First-principles data

formula, space group, system, method, result
SnGe₄SSe₄, No. 160, uniaxial strain ε = -3% along [0001], HSE, "computed min. direct gap 0.578 eV; E(ε) − E(0) 1.673 meV atom⁻¹; uniaxial stress (+ tensile, − compressive) -0.791 GPa"
MoSeTe, No. 160, -, r2SCAN+rVV10, atomic volume 23.1 Å³ per atom
CrB-type CaSi, Cmcm, -3% uniaxial strain along [100], GGA-PBEsol, lowest zone-centre optic mode frequency (negative when imaginary) 160.2 1/cm; λ_ep 0.259; conduction-electron mean free path at 300 K 9.322 nm
Pb₇Ge₉, No. 156, -, HISS+SOC, computed band gap 0.00 eV